Task: estimate the HSE06 result for the (10-11) surface plane of trigonal BaAl2Ti2O8 (space group #147) (film 12.3 angstroms in thickness).
Answer: ionization energy 7.51 eV

Task: estimate the PBEsol result for the (001) surface plane of tetragonal Li2O (space group #136) (film 13.8 angstroms in thickness).
Answer: ionization energy 4.89 eV

Q: What does LDA give for the (11-20) surface plane of trigonal CuGaTe2 (space group #156) (film 8.5 angstroms in thickness)?
A: The ionization energy is 4.87 eV.

Task: estimate the HSE06 result for the (010) surface plane of orthorhombic Cd4ZnS4Te (space group #44) (film 8.3 angstroms in thickness).
Answer: ionization energy 5.57 eV

Task: estimate the r2SCAN result for the (100) surface plane of orthorhombic CsCaBr3 (space group #63) (film 6.4 angstroms in thickness).
Answer: ionization energy 5.09 eV

Task: estimate the TASK result for the (010) surface plane of monoclinic Mg2CdTe3 (space group #9) (film 13.7 angstroms in thickness).
Answer: ionization energy 6.11 eV

Q: What does PBEsol give for the (010) surface plane of monoclinic SrO2 (space group #15) (film 7.6 angstroms in thickness)?
A: The ionization energy is 3.73 eV.

Q: What does HSE06 give for a nanosheet of Mo2S3Te (remark: doubtful)?
A: The ionization energy is 6.44 eV.